Calculated properties

[DFT-r2SCAN] PbBi2TiO6 (space group R3, no. 146) (remark: without LO-TO splitting): ω_max(Γ) = 619 1/cm
[DFT-PBEsol] SrSbBiO6 (space group P312, no. 149), -1.5% uniaxial strain along [11-20]: calculated band gap = 1.82 eV
[DFT-r2SCAN] LiHg2AlSe4 (space group I-4, no. 82), +2% biaxial strain in the (110) plane (remark: doubtful): average ε∞ = 6.971, n_avg (long-wavelength limit, mean over directions) = 2.640
[DFT-HSE06] Ge2BiNbO6 (space group R3): calculated band gap = 2.62 eV
[PET-OMAD-S (machine-learned potential)] MgAs2 (space group I4_122, no. 98): bulk modulus B0 = 38 GPa
[optB88-vdW] YSnN2 (space group R-3m, no. 166): volume per atom = 15.3 Å^3/atom
[DFT-r2SCAN] Ca2CdIn (space group P4/mmm): D_calc = 4.560 g/cm³, mean NN distance = 3.308 Å, a = 3.720 Å, lattice parameter c = 8.088 Å, Cd-site bond length averaged over the 8 nearest neighbours = 3.297 Å
[DFT-PBEsol] V2Cu (space group Fmmm, no. 69): D_calc = 7.414 g/cm³, mean NN distance = 2.468 Å, a = 3.124 Å, unit-cell edge length b = 3.821 Å, lattice parameter c = 12.41 Å, Cu-site bond length averaged over the 12 nearest neighbours = 2.629 Å